DFT results

With DFT-HSE06, we obtain for Y<sub>2</sub>AlBN<sub>4</sub> (I-4, tetragonal) a computed bandgap of 2.99 eV.
Calculations on Y<sub>2</sub>BiInO<sub>7</sub> (yttrium bismuth indium oxide) (C222<sub>1</sub>, orthorhombic) with DFT-r2SCAN yield a magnetic moment of 0.00 μB/atom.
With r2SCAN+U, we obtain for NiHf(BO<sub>3</sub>)<sub>2</sub> (C2/c, monoclinic) a computed bandgap of 4.26 eV.
Calculations on a (221) slab of Li-Pt-Zn compound LiPtZn<sub>2</sub> (Fm-3m, cubic) with r2SCAN+rVV10 yield a workfunction of 3.90 eV.
Calculations on a (0001) slab of Ni<sub>4</sub>GeTe<sub>7</sub> (P3m1, trigonal) (ISPIN = 1) with DFT-r2SCAN yield a specific surface energy of 0.13 J m-2.
Calculations on Ru<sub>3</sub>IrB<sub>4</sub> (ruthenium iridium boride) (P-6m2, hexagonal) with DFT-r2SCAN yield a magnetic moment of 0.00 μB/atom.
With r2SCAN+U, we obtain for Ca<sub>2</sub>MnSnO<sub>6</sub> (calcium manganese tin oxide) (P2<sub>1</sub>/c, monoclinic) a B<sub>0</sub> of 178 GPa.
Calculations on ZnAlAsS (R3m, rhombohedral) with DFT-HSE06 yield a computed bandgap of 2.27 eV.
With HSE06 with spin-orbit coupling, we obtain for chalcopyrite lithium indium ditelluride a computed bandgap of 2.02 eV. Experiment gives it a band gap of 1.5 eV (tetragonal, direct).
Calculations on Ca<sub>2</sub>BiI (calcium bismuth iodide) (I4<sub>1</sub>/amd, tetragonal) with r2SCAN+rVV10 yield a formation energy of -1.37 eV per atom.
With DFT-r2SCAN, we obtain for a (001) slab of Sr<sub>2</sub>CaWO<sub>6</sub> (strontium calcium tungsten oxide) (P2<sub>1</sub>/c, monoclinic) a specific surface energy of 1.11 J m-2.
With DFT-r2SCAN, we obtain for the Rh-Cu-Al compound RhCuAl<sub>2</sub> (Cmme, orthorhombic) an atomic volume of 13.2 A^3/atom.
With DFT-r2SCAN, we obtain for a (150) slab of Ba-Au compound BaAu (Cmcm, orthorhombic) a specific surface energy of 0.49 J m-2.
With r2SCAN+U+rVV10, we obtain for MoSiO<sub>5</sub> (P4/n, tetragonal) an atomic volume of 11.8 A^3/atom.
Calculations on iridium sesquioxide (R-3c, rhombohedral) with DFT-r2SCAN yield a formation energy of -0.48 eV per atom.
Calculations on V<sub>9</sub>Hg<sub>2</sub>B<sub>16</sub> (vanadium mercury boride) (P-6m2, hexagonal) with DFT-r2SCAN yield a magnetic moment of 0.00 μB/atom.
With DFT-r2SCAN, we obtain for MgBe<sub>2</sub>P<sub>2</sub> (magnesium beryllium phosphide) (P-3m1, trigonal) a formation energy of -0.58 eV per atom.
Calculations on CuHg2PCl2 (I-42d) with DFT-HSE06 yield a formation energy of -0.49 eV per atom.
With DFT-HSE06, we obtain for RbTlBi2Se4 (R-3m) a computed bandgap of 0.97 eV.
With DFT-r2SCAN, we obtain for calcia (Cmcm, orthorhombic) a formation energy of -3.12 eV per atom. In the lab, CaO (Fm-3m) shows a formation enthalpy of -635.09 kJ/mol.
With DFT-HSE06, we obtain for Li<sub>2</sub>CdSnTe<sub>4</sub> (lithium cadmium tin telluride) (I-42m, tetragonal) a computed E<sub>g</sub>^dir of 1.61 eV.
Calculations on RbTi<sub>2</sub>O<sub>4</sub>F (Pna2<sub>1</sub>, orthorhombic) with DFT-HSE06 yield a computed bandgap of 4.61 eV.
Calculations on majindeite (Mg<sub>2</sub>Mo<sub>3</sub>O<sub>8</sub>) with DFT-HSE06 yield a computed E<sub>g</sub>^dir of 2.98 eV and a computed E<sub>g</sub> (with SOC) of 2.98 eV.
With DFT-r2SCAN, we obtain for SnGe3O8 (P-421m) a G of 130 GPa and a Young's modulus of elasticity of 329 GPa.
Calculations on SbAsSeS<sub>2</sub> (Pnma, orthorhombic) with r2SCAN+D4 yield a formation energy of -0.21 eV per atom.
Calculations on a (110) slab of SrLa<sub>3</sub>Cr<sub>4</sub>O<sub>12</sub> (strontium lanthanum chromium oxide) (Cm, monoclinic) with RPBE yield a RPBE E<sub>ads</sub>(CO<sub>2</sub>, molecular) of -0.76 eV.
With the study of doping limits (r2SCAN, against HSE06's band edges), we obtain for K2BiNbO6 (Pmc21) an E<sub>F</sub> − E<sub>V</sub> at the p-type doping limit of 1.56 eV and a depth of the n-type pinning level below the bottom of the conduction band of -2.15 eV.
Calculations on Be<sub>2</sub>CdGe<sub>5</sub>As<sub>2</sub>Te<sub>2</sub> (P-4m2, tetragonal) with DFT-r2SCAN yield an atomic volume of 23.5 A^3/atom.
Calculations on Nb<sub>15</sub>WC<sub>16</sub> (niobium tungsten carbide) (Im-3m, cubic) with DFT-r2SCAN yield an atomic volume of 11.2 A^3/atom.
Calculations on the (111) surface of Ni9As8 (Fm-3m) (no spin) with DFT-PBEsol yield a workfunction of 4.47 eV.
With r2SCAN+rVV10, we obtain for CuAu2NbSe4 (P-42m) a formation energy of -0.41 eV per atom.
With DFT-r2SCAN, we obtain for In5Al7N7 (P3m1) a formation energy of -1.15 eV per atom.